| crystal | system | theory | remark | result |
|---|---|---|---|---|
| the gas-phase dissociation SiFBr2I → SiBr2I + F | - | B2GP-PLYP-D3(BJ)//ωB97X-D3(BJ) | not checked against measurements | D_0 6.22 eV |
| bare α-Al2O3 (0001) substrate | surface Al atom (bonded to 5 O; 0.7 Å below the adsorbate-free surface's top heavy atom) beside reacted AlEt3 (split into C2H5Al (on O) and 2 × C2H5 (on Al)), coverage = 0.73/nm2 | PBEsol ΔSCF on r2SCAN+rVV10 geometries | its lab check passed, but had no case like this; its calibration, in a metal, may not carry over; other products may be lower | Al 2p3/2 core-electron binding energy (CEBE) from the adsorbate-free substrate's vacuum level on a scale anchored to one measured line 78.48 eV |
| perovskite SrTiO3 with 3 Ba for Sr in 4 formula units | lowest arrangement found, (001) film clamped to the lattice of SrVO3, space group P4mm, pseudocubic axes a ≤ b, single domain at 0 K and fixed strain | PBEsol | the same calculation in r2SCAN+rVV10 missed its lab check; functionals give different forms of the perovskite cell; for one orientation of the dopants; the cell is polar, so this may be a frozen ferroelectric's response; r2SCAN+rVV10 missed a lab check of how strain shifts anatase's soft mode; omits the quantum motion that keeps real SrTiO3 non-polar | out-of-plane polarization change ΔP⊥ under a field of 1 MV/cm applied in the softer sense 1.65 μC/cm2; out-of-plane Wst at 1 MV/cm (softer field polarity) 0.82 J/cm³ |
| NH2/NH-terminated amorphous Si3N4 (4.3 NH2/nm², 4.3 NH/nm²) | reaction N-[C3H7Cl2Si]* + MoCl5 → N-MoCl4* + [C3H7Cl2Si]Cl at a full inhibitor layer of trichloro(propyl)silane (bound by Si(nPr)Cl3 + H* → SiC3H7Cl2* + HCl; 2.6 per nm²), 1.16 nm² of surface per supercell | r2SCAN+rVV10 | not checked against measurements; from a constrained structure, not a true saddle; its edge-sharing tetrahedra may be unusually reactive; one patch of a glass that a learned potential made; the slab has a lower form | transition-state energy relative to the separated reactants 3.05 eV; ETS − EIS, with the adsorbed state as initial state (IS) 3.81 eV |
| the reaction cyclo[CH(SiH2)CHCHCHCH]* → cyclo[CH(SiH)CHCHCHCH]* + H* on Si-terminated IrSi(011) (axes b < a < c) | - | rev-vdW-DF2 | not checked against measurements | energy of reaction with all species adsorbed separately -0.04 eV |
| gas-phase reaction WBr5 + NH3 → WBr4(NH2) + HBr | - | transition-state theory on PBE0-D3(BJ) | not checked against measurements; spin-orbit coupling is treated only roughly; the barrier from the reactants' complex may be much higher | log10 of the pseudo-first-order rate coefficient (s⁻¹) at 200 °C under 100 Pa of the co-reactant 0.1; log10 of the pseudo-first-order rate coefficient (s⁻¹) at 300 °C under 100 Pa of the co-reactant 0.5; log10 of the pseudo-first-order rate coefficient (s⁻¹) at 400 °C under 100 Pa of the co-reactant 0.8 |
| Ta_Pt in free-standing monolayer 1T-PtSe2 | - | rev-vdW-DF2 | a lower bound, as the guest's own compounds aren't counted; not checked against measurements | formation energy at q = 0 under platinum-rich conditions with body-centered cubic tantalum as the Ta source -0.43 eV; formation energy at q = 0 under selenium-rich conditions with body-centered cubic tantalum as the Ta source -1.31 eV |
| reaction MoHCp2* → MoH(Cp)* + (Cp)* on Si-terminated hexagonal MoSi2(10-11) | - | RPBE//rev-vdW-DF2 | the surface itself rearranges; a stray imaginary mode, so a lower structure may lie near; no saddle was found on the path | forward barrier on the proposed reaction coordinate, measured from the adsorbed reactant 0.08 eV |
| decomposition of surface-bound NH2 to surface-bound NH and hydrogen adatom on Ru(10-11) | - | RPBE//rev-vdW-DF2 | not checked against measurements | energy of reaction with all species adsorbed separately -0.46 eV |
| Yb-doped tetragonal (P42/nmc) HfO2 with Yb on 18.8% of cation sites and compensating vacancies on 4.69% of O sites | unstressed, disorder represented by a single Hf26Yb6O61 quasirandom cell | r2SCAN+rVV10 | this method missed its lab check; the polar phase is strongly distorted; a more distorted form of the stress-free polar phase is lower; the tetragonal cell is distorted, and is tetragonal only on average; nearer to cubic than to tetragonal | energy difference from the polar Pca2_1 phase, E − E(Pca2_1) -40.7 meV per formula unit |
| AlN(0001) with 3/4 ML NH2 and 1/4 ML NH3 on the top-layer Al atoms | reaction N-H* + MoOF4 → N-MoOF3* + HF, 1.00 nm² slab cell, gas phase at 10 Pa | transition-state theory on optB88-vdW//r2SCAN+rVV10 | not checked against measurements; other bonds change too; the polar slab has an unscreened field; with estimated vibrations | Arrhenius-form activation energy for release of the gaseous product from the surface at 250 °C 0.62 eV; log10 of the desorption rate constant of the gaseous product in s⁻¹ at 250 °C 9.3 |
| monoclinic (P21/c) Hf0.5Zr0.5O2 with Sc on 6.25% of the cation sites and compensating vacancies on 1.56% of the O sites | clamped to the polar phase's (001) plane at -2% biaxial strain, in its own lowest orientation, one quasi-random Hf15Zr15Sc2O63 cell | PBEsol | not checked against measurements | ⟨ε^S⟩, static relative permittivity 18.2; clamped out-of-plane static dielectric constant with the long axis normal to the film and the 2-fold axis in-plane 15.8; ε∞ (mean) 5.12; smallest principal static relative permittivity, strain-clamped 15.5; median principal value of the static relative permittivity tensor, constant strain 19.2; largest principal low-frequency dielectric constant, clamped (fixed strain) 20.0 |